orthorhombic Rh₃Ga [#59]
functional: r2SCAN
energy of formation: -0.31 eV/atom

orthorhombic Sr₂ZnSb₂ [#72]
functional: HSE06
energy of formation: -0.96 eV/atom

ordered NbPtSe₀.₅S₁.₅Te₂, 2D slab
functional: WC
remark: doubtful: it includes the strain energy of another functional's geometry
energy of formation: -0.46 eV/atom

tetragonal Ba₃SrCa₂ [#123]
functional: HSE06
remark: doubtful: it includes the strain energy of another functional's geometry
energy of formation: 0.02 eV/atom

monoclinic Sr₃PbZr₄Se₁₂ [#6]
functional: PBEsol
energy of formation: -1.46 eV/atom

monoclinic FeCoNi₃Pt₃ [#12]
functional: PBEsol
energy of formation: -0.10 eV/atom

Sn4SeSTe2 [Pm]
functional: LDA
energy of formation: -0.34 eV/atom

δ-Al₃Ni₂ [#164]
functional: r2SCAN
energy of formation: -0.64 eV/atom
experimental value: formation enthalpy -282.6 kJ/mol (δ)

Sc4AlAs3Se3 [Pmm2]
functional: r2SCAN
energy of formation: -1.23 eV/atom

HfPt2S3Se3 [Cm]
functional: r²SCAN+D3(BJ)
energy of formation: -0.83 eV/atom

orthorhombic FeIrB [#43]
functional: HSE06
remark: doubtful: it includes the strain energy of another functional's geometry
energy of formation: -0.27 eV/atom

tetragonal Ba₂SrLu₂O₅Te [#139]
functional: MACE-MPA-0 (machine-learned potential)
energy of formation: -3.05 eV/atom

tetragonal Ta₂Ti₅WMo₄ [#139]
functional: MACE-MPA-0 (machine-learned potential)
energy of formation: -0.05 eV/atom

cubic Sc₆Al₂O [#225]
functional: LDA
remark: doubtful: it includes the strain energy of another functional's geometry
energy of formation: -1.03 eV/atom

monoclinic ordered Ag₂Si₀.₅Ge₀.₅Te₃ [#8]
functional: r2SCAN
energy of formation: -0.09 eV/atom

orthorhombic Sr₂PdAuIn₄ [#38]
functional: MACE-MPA-0 (machine-learned potential)
energy of formation: -0.58 eV/atom

monoclinic ZnAs₄ [#14]
functional: HSE06
remark: doubtful: it includes the strain energy of another functional's geometry
energy of formation: -0.09 eV/atom

TaCoTe2 [P21/c]
functional: rVV10
energy of formation: -0.24 eV/atom

Zr2GaSe3S [C2/m]
functional: PET-OMat-S (machine-learned potential)
energy of formation: -1.17 eV/atom

LiCu4Zn4 [I4/mmm]
functional: SevenNet-0 (machine-learned potential)
energy of formation: -0.10 eV/atom

rhombohedral ordered YTe₀.₅S₀.₅ [#160]
functional: HSE06
remark: doubtful: it includes the strain energy of another functional's geometry
energy of formation: -1.92 eV/atom

hexagonal Zr₃Ti₃CoSeS [#174]
functional: PBEsol
energy of formation: -0.89 eV/atom

monoclinic Pb₃SeSTe [#15]
functional: PBEsol
energy of formation: -0.46 eV/atom

tetragonal PdFeOTe [#129]
functional: HSE06
remark: doubtful: it includes the strain energy of another functional's geometry
energy of formation: -0.72 eV/atom

orthorhombic SrPdP [#38]
functional: vdW-DF2
energy of formation: -1.04 eV/atom

monoclinic LaAgCu [#12]
functional: r2SCAN
energy of formation: -0.23 eV/atom

tetragonal Ta₂Ru₃ [#139]
functional: PBEsol
energy of formation: -0.20 eV/atom

orthorhombic InTiF₅ [#44]
functional: PBEsol
energy of formation: -2.90 eV/atom

orthorhombic Ti₅Sn [#65]
functional: SOGGA
remark: doubtful: it includes the strain energy of another functional's geometry
energy of formation: -0.23 eV/atom

monoclinic diantimony trisulfide [#11], 2D slab, number of layers: 1
functional: r²SCAN+rVV10
energy of formation: -0.22 eV/atom

monoclinic ordered Bi₂Sn₀.₅Si₀.₅O₅ [#8]
functional: MACE-MPA-0 (machine-learned potential)
energy of formation: -1.75 eV/atom

cubic MgYNiCu [#216]
functional: PBEsol
energy of formation: -0.20 eV/atom